HSEsol+SOC predicts that trigonal Nb$_4$Ta$_3$Mo$_2$ intermetallic in P$\bar{3}$m1 (at a pressure of 4 GPa) (remark: doubtful) has a density of states within about 0.2 eV of the Fermi energy of 0.812 states/eV per atom.
GW (G0W0@HSE06) predicts that trigonal cobalt(III) chloride in P$\bar{3}$1m has a reflectivity at 589 nm of 12.86 %, a n at 589 nm of 2.119, an extinction coefficient at 589 nm of 0.000, a n at 193 nm of 2.372 and an extinction coefficient at 193 nm of 1.469.
r²SCAN gives tetragonal Y$_5$Cu$_4$Ga intermetallic in P4/mmm (ε_[001] = +1.2%, uniaxial) a mean atomic volume of 21.3 Å3/atom.
GGA-PBEsol predicts that monoclinic Co$_3$Ag$_2$Cu$_2$ intermetallic in Cm (at a pressure of 5 GPa) has a unit-cell edge length a of 11.12 Å, a lattice parameter b of 2.589 Å, a unit cell dimension c of 6.297 Å, a density of 10.12 g/cc, an average distance from each atom to its closest neighbor of 2.473 Å and a shortest bond length from Cu to its first coordination sphere of 2.423 Å.